Calculated properties

| Formula | Space group | System | Functional | Remark | Result |
|---|---|---|---|---|---|
| amorphous SiO₂ with 4.1×10¹⁴ OH/cm² | - | reaction [C4H11O2Si]* + Ru(tmm)(CO)3 → [C4H11O2Si]Ru(tmm)(CO)2* + CO (Ru(tmm)(CO)3 = tricarbonyl(trimethylenemethane)ruthenium) at a full inhibitor layer of butyltrihydroxysilane (bound by Si(nBu)(OH)3 + H* → SiC4H11O2* + H2O; 2.8 per nm²), A = 1.45 nm², P = 10 Pa | transition-state theory on HSE06-D3(BJ)//r2SCAN+rVV10 | not checked against measurements; one patch of a glass that a learned potential made; the separated products may be too high; the slab has a lower form; with estimated vibrations | Ea for desorption of the gaseous product (Arrhenius, 250 °C) 0.24 eV; log10 of the desorption rate constant of the gaseous product in s⁻¹ at 250 °C 12.8 |
| the reaction SiF* + H* → HF* + Si* on Ir(111) | - | - | optB88-vdW//rev-vdW-DF2 | not checked against measurements | ΔE_rxn (species adsorbed separately) 2.04 eV |
| low-density a-InGaZnO₄ model with ρ = 5.24 g·cm⁻³ | - | In atom (bonded to 5 O; 3.78 Å from the defect) at interstitial H (charge -1; as a hydroxyl; nearest metals Zn at 2.3 Å, Zn at 2.6 Å, In at 2.9 Å, In at 3.0 Å and In at 3.3 Å) | HSE06 on r2SCAN geometries | such values missed their lab check, which had only other elements; a learned potential made the glass; metals trap two of the electrons, and in HSE06 such forms are almost never as stable as charge +1 | ¹¹⁵In NMR quadrupolar coupling parameter C_Q -366 MHz |
| bare Ru(0001) | - | N atom (bonded to 2 H, and to 2 Ru of the surface) of intact adsorbed NH2, coverage 0.99 per nm² | r2SCAN ΔSCF on r2SCAN+rVV10 geometries | not checked against measurements | work-function-corrected N 1s binding energy shift vs. N with 3 bonded H neighbours in NH₃ vapour (Φ of the adsorbate-free surface added) -2.48 eV; initial-state N 1s binding energy shift (vs. N bound to 3 H in gaseous NH₃, work function of the adsorbate-free surface added) 2.16 eV; core-hole screening part of ΔEB(N 1s) relative to N coordinated by 3 H in NH₃(g), with the adsorbate-free work function Φ added -4.64 eV |
| 4H-CSi | - | Ti incorporated on the C sublattice, 4H, C(h) site, q = +2, Ti off-site in an interstitial-vacancy-like geometry, no phonon-carrier scattering, n_def = 1e20 cm⁻³ | r2SCAN + T-matrix and Boltzmann transport | this method missed its lab check on dopants that give free carriers | avg. phonon-defect scattering rate (ΔM only, f = 2 THz) 0.12 ns⁻¹; avg. phonon-defect scattering rate (ΔM only, f = 3 THz) 0.72 ns⁻¹; avg. phonon-defect scattering rate (ΔM only, f = 4 THz) 2.8 ns⁻¹; avg. phonon-defect scattering rate (ΔM only, f = 6 THz) 28 ns⁻¹; avg. phonon-defect scattering rate (ΔM only, f = 8 THz) 110 ns⁻¹; avg. phonon-defect scattering rate (ΔM only, f = 12 THz) 40 ns⁻¹ |
| Ca6Cu2Sn7 | C2/m | r2SCAN structure, axes b < c < a | LAK + Boltzmann transport with a constant mean free path | the same calculation in r2SCAN missed its lab check; so anisotropic that a polycrystal's value can lie far from the mean | direction-averaged initial slope dρ_H/dB of the ordinary Hall resistivity at 295 K (negative if electron-like) 10.9 ×10⁻¹⁰ m³/C |
| bare (111) face of platinum | - | reaction Ru(tmm)(CO)3 → C7H5O3Ru* + H* (by C-H scission; Ru(tmm)(CO)3 = tricarbonyl(trimethylenemethane)ruthenium) at a full inhibitor layer of trimethoxy(propyl)silane (bound by Si(nPr)(OMe)3 → SiC6H15O3* + ½ H2; 1.8 per nm²), A = 1.67 nm², P = 10 Pa | transition-state theory on rev-vdW-DF2//r2SCAN+rVV10 | not checked against measurements; an unconfirmed saddle; assumes that the H is carried off; with estimated vibrations | lg(r_net / s⁻¹) per site, competing pathways excluded, T = 150 °C -16.0; lg(r_net / s⁻¹) per site, competing pathways excluded, T = 250 °C -13.4; lg(r_net / s⁻¹) per site, competing pathways excluded, T = 350 °C -11.5 |
| tBuCOOH adsorbed on amorphous HfO2 with 6.7 OH per nm² | - | molecularly adsorbed at 0.84 per nm² | HSE06-D3//r2SCAN+rVV10 | not checked against measurements; one small patch, and a learned potential made the glass; at best metastable, as a reacted form is lower in r2SCAN+rVV10 | adsorption energy (negative if bound) -1.62 eV |
| gaseous Se(NH2)2 | - | name: diamidoselenium | r2SCAN-D4//ωB97X-D3(BJ) | not checked against measurements; the ion is at best metastable | first VDE of the corresponding monoanion 1.35 eV |
| cyclo[C(O)CH₂CHCHCHCHCH₂CH]* → cyclo[C(O)CH₂CHCHCHCHCHCH]* + H* on Cu(111) | - | - | r2SCAN+rVV10//rev-vdW-DF2 | the same calculation in rev-vdW-DF2 missed its lab check | activation barrier relative to the adsorbed reactant 0.99 eV |
| RuAl | Pm-3m | free-standing 1.94 nm thick (100) film, 13 atomic layers, both faces Al-terminated, 300 K, current along [010] | r2SCAN | not checked against measurements | ballistic-limit G/W 24.9 G₀/nm; ballistic conductance per unit cross-sectional area 0.994 ×10¹⁵ S/m²; ballistic conductance per area normalized to the bulk value 0.784; σ/σ_bulk (same constant τ) 0.749 |
| (2×1)-reconstructed Si(100) surface with each dimer atom capped by one Cl | - | surface Si atom (bonded to Cl and 2 Si, and to O of the adsorbate; 1.9 Å below the adsorbate-free surface's top heavy atom; one of 2 alike) beside reacted N2O (split into N2 (with no bond to the surface) and O (on Si)), adsorbed at an areal density of 0.85/nm² | r2SCAN ΔSCF on r2SCAN+rVV10 geometries | other products may be lower | Si 2p3/2 core-level binding energy (CLBE, from the surface's pre-adsorption vacuum level, aligned to one measured peak) 106.63 eV; ΔEB(Si 2p3/2) relative to the substrate line 1.71 eV; initial-state contribution to the Si 2p3/2 core-level shift relative to the substrate peak 1.08 eV; final-state component of the Si 2p3/2 CLS (referenced to the substrate line) 0.63 eV |